DFT results

a free-standing (111) film of 8 cation layers cut from polar orthorhombic (Pca21) HfO2, polar axis c, with 1 × (F⁻ added on the positive face and O replaced by F on the negative face) per 45 Å² cell
functional: r²SCAN+rVV10
remark: not checked against measurements
mean bond length in cation plane 7 from the P+ surface: 2.130 Å
mean bond length in cation plane 8 from the P+ surface: 2.105 Å

sulfur impurity at the Σ5 (310)[001] symmetric tilt boundary in fcc iridium, areal solute density 1.07 atoms/nm²
functional: RPBE
remark: the same calculation in r2SCAN missed its lab check
most negative segregation energy among the sites, from the most stable site in bulk Ir (negative = attractive): -1.80 eV

reaction AuCl(C$_{2}$H$_{4}$)(g) + e⁻ → Au(C$_{2}$H$_{4}$)⁻(g, weakly bound fragment complex) + Cl(g)
functional: PBE0-D3(BJ)//ωB97X-D3(BJ)
remark: not checked against measurements
thermochemical reaction threshold ΔE(0 K): 2.83 eV

nitrogen substituting for oxygen in amorphous InGaZnO$_{4}$ generated with a cooling rate of 270 K/ps, fourfold-coordinated O site, originally 1.84 Å from Ga, 1.98 and 2.15 Å from two Zn, 2.20 Å from In
functional: DD-PBE0
remark: a learned potential made the glass; not checked against measurements, and a related check on crystals missed; a single hole may be bound too weakly; one site in one model
(+1/0) charge transition level below the CBM: 1.73 eV
(0/−1) charge transition level below the CBM: 1.46 eV
(+1/0) charge transition level above the VBM: 1.77 eV
(0/−1) charge transition level above the VBM: 2.04 eV

polar orthorhombic (Pca21) ZrO2 with Sr on 3.12% of the cation sites and compensating vacancies on 1.56% of the O sites, stress-free, one quasi-random Zr31SrO63 cell
functional: r²SCAN+rVV10
mean Born effective charge on Sr atoms: 2.65 e
mean Born effective charge on Zr atoms: 5.35 e
mean Born effective charge on O atoms: -2.67 e

B2 RuAl [Pm$\bar{3}$m, #221], Co replacing Al (CoAl)
functional: DFT-PBEsol
remark: not checked against measurements
Ω$_{rel}$: -2.3 Å3
m$_{loc}$ (solute): 1.4 Bohr magnetons
change in total magnetic moment due to the defect: 1.9 Bohr magnetons
strain derivative of the formation energy under tensile biaxial strain in the (001) plane: 33 meV/%
dE_f/dε (uniaxial stress ∥ [100], tensile ε > 0): 11 meV/%

NH adsorbed on TiN(111), with a full layer of NH in the places of the next N, intact molecule, surface coverage 1.08 nm^-2
functional: rev-vdW-DF2
remark: not checked against measurements; an idealized termination; a bond of the surface opens
adsorption energy, negative when adsorption is favourable: -2.82 eV

reaction MnO$_{2}$F(g) + e⁻ → MnO$_{2}$(g) + F⁻(g)
functional: PBE0-D3(BJ)//ωB97X-D3(BJ)
remark: not checked against measurements; a ground state's spin is unsure
thermochemical reaction threshold ΔE(0 K): 0.98 eV

gaseous SiMe3(OH), name: hydroxytrimethylsilane
functional: binary-encounter-Bethe (BEB) theory on Hartree-Fock orbitals with an ωB97M-V threshold
remark: not checked against measurements
total ionisation cross section σ$_{ion}$ for 100 eV electrons: 13.0 Å²
total ionisation cross section σ$_{ion}$ for 200 eV electrons: 10.4 Å²
total ionisation cross section σ$_{ion}$ for 500 eV electrons: 6.09 Å²
total ionisation cross section σ$_{ion}$ for 1000 eV electrons: 3.69 Å²

amorphous Si3N4 with 4.3 NH2 and 4.3 NH per nm², reaction N-H* + SnCl4 → N-SnCl3* + HCl, 1.16 nm² cell
functional: rev-vdW-DF2//r²SCAN+rVV10
remark: not checked against measurements; its edge-sharing tetrahedra may be unusually reactive; one patch of a glass that a learned potential made; the slab has a lower form
reaction energy to the adsorbed products, relative to the separated reactants: -0.69 eV
overall energy change of reaction from isolated reactants to isolated products: -0.30 eV
product desorption energy: 0.39 eV

HfO$_{2}$:Ce (Pca2₁, Ce on 25% of cation sites), stress-free, single Hf$_{24}$Ce$_{8}$O$_{64}$ special quasirandom structure, collective polarization reversal through the Pbcm intermediate with oxygen crossing the cation planes
functional: DFT-PBEsol
remark: not checked against measurements
ferroelectric switching energy barrier: 153.7 meV per formula unit
energy of the switched state relative to the initial state, with the dopant sites unchanged: 1.5 meV per formula unit
½ΔP on switching, c-axis component: 76.7 μC/cm2

diamond cubic Si [Fd-3m], vanadium (V, which isn't a vacancy) on Si's site, net spin 1 μB at charge 0 and 2 μB at charge -1
functional: DFT-HSE06
remark: the spin is unsure; such values missed their lab check
PL FWHM (0 K, electron capture, initial charge 0): 0.07 eV
emission FWHM at 0 K for hole capture in charge state -1: 0.07 eV

single gas-phase pair of neutral Na and Pt atoms, lowest electronic state found, unrestricted calculation
functional: scalar-relativistic r²SCAN
mean-square total spin ⟨S²⟩ at a distance of 1.2 Å: 0.75
mean-square total spin ⟨S²⟩ at a distance of 1.3 Å: 0.75
mean-square total spin ⟨S²⟩ at a distance of 1.4 Å: 0.75
mean-square total spin ⟨S²⟩ at a distance of 1.5 Å: 0.75
mean-square total spin ⟨S²⟩ at a distance of 1.6 Å: 0.75
mean-square total spin ⟨S²⟩ at a distance of 1.8 Å: 0.75

single gas-phase pair of neutral Ni and Zn atoms, head-on impact, CM-frame energies, lowest electronic state obtained
functional: scalar-relativistic LDA
remark: not checked against measurements
r$_{min}$(E = 1000 eV): 0.537 Å
r$_{min}$(E = 3000 eV): 0.3829 Å

Ge(100)-(2×1), with one H on each dimer atom, band of the antisymmetric Hf-Cl stretch of Cl bonded to Hf (2 modes per cell) at the reacting site after the step Ge-H* + HfCl4 → Ge-HfCl3* + HCl, 1.3 nm² cell
functional: rev-vdW-DF2
remark: the product may have lower forms
harmonic freq. (intensity-weighted avg.): 384 cm-1

m-phase Hf$_{0.5}$Zr$_{0.5}$O$_{2}$ (P21/c) containing germanium at 6.25% and titanium at 6.25% of all cations, zero stress, one Hf$_{14}$Zr$_{14}$Ge$_{2}$Ti$_{2}$O$_{64}$ special quasirandom structure (SQS)
functional: DFT-HSE06
remark: not checked against measurements
min(a$_{pc}$, b$_{pc}$, c$_{pc}$): 5.098 Å
middle pseudocubic lattice parameter: 5.118 Å
longest pseudocubic lattice parameter: 5.330 Å

c-In$_{2}$O$_{3}$, Ir replacing In (IrIn), energetically preferred configuration in each charge state
functional: DFT-HSE06
remark: not checked against measurements
relaxation volume at charge +2, Fermi level at the top of the valence band: -3.2 Å3
relaxation volume (charge state +2, electron reservoir at the CBM): 8.6 Å3

perovskite (SrTiO$_{3}$)_8 containing 4 substitutional Ca at Sr positions, one special quasirandom structure, (001) film biaxially strained by 0%, Pm phase, pseudocubic a ≤ b
functional: PBEsol on r²SCAN+rVV10 geometries
remark: this method missed its lab check; for one orientation of the dopants
ε$_{∞}$,aa: 5.71
high-frequency dielectric constant along b: 6.10
ε^∞_cc: 6.15

gas-phase ion-pair formation e⁻ + Si(NMe2)(OMe)2 → Si(NMe2)(OMe)⁺ + OCH3⁻ + e⁻
functional: r²SCAN-D4//ωB97X-D3(BJ)
remark: not checked against measurements
thermochemical reaction threshold ΔE(0 K): 9.20 eV

polar dissociation of an isolated MoO$_{2}$(NH$_{2}$) molecule to MoO(NH$_{2}$)⁺ and O⁻ by electron impact
functional: r²SCAN-D4//ωB97X-D3(BJ)
remark: not checked against measurements
thermochemical reaction threshold ΔE(0 K): 13.02 eV

NbAu2 [P6/mmm]
functional: LAK
remark: not checked against measurements; the lattice has imaginary phonons at 295 K in one or more functionals
ρ₀λ product along a (constant mean free path approximation): 29.8 ×10⁻¹⁶ Ω m²
ρ₀λ product along c (constant mean free path approximation): 9.54 ×10⁻¹⁶ Ω m²
product of bulk resistivity and electron mean free path, averaged over current directions, with constant mean free path: 17.5 ×10⁻¹⁶ Ω m²

a-In-Zn-O (cation ratio In:Zn = 1:3), O atom (bonded to 4 In; 3.60 Å from the defect) at interstitial H (charge -1; as a hydroxyl; nearest metals Zn at 2.6 Å, In at 2.7 Å, In at 2.8 Å, Zn at 2.9 Å and Zn at 2.9 Å)
functional: HSE06 on r²SCAN geometries
remark: such values missed their lab check; a learned potential made the glass; it may ionize in a larger cell; metals trap two of the electrons, and in HSE06 such forms are almost never as stable as charge +1; the sign means little, as η is near 1
¹⁷O quadrupolar coupling constant C_Q: -3.21 MHz

interstitial H near the interface of amorphous SiO2 on amorphous InGaZnO4, 4.0 Å into the amorphous InGaZnO4 from interface 2, bonded to 1 O at charge +1, bonded to 1 Ga at charge -1
functional: DFT-r2SCAN
remark: one site in one model; shallow levels aren't counted; its depth differs with its charge
charge state stable throughout the band gap of amorphous InGaZnO$_{4}$: 1 e

NH$_{3}$ binding to [Ga(NH$_{3}$)$_{3}$(H$_{2}$O)$_{3}$]³⁺ in water (giving [Ga(NH$_{3}$)$_{4}$(H$_{2}$O)$_{2}$]³⁺ + H$_{2}$O)
functional: LC-ωPBE-D3(BJ)/SMD//B3LYP-D4 with no outer waters
remark: the same calculation in ωB97M-V/SMD missed its lab check; the method's mean absolute error on like measurements is 8.8 log units
log10 of the association constant at 25 °C: 7.4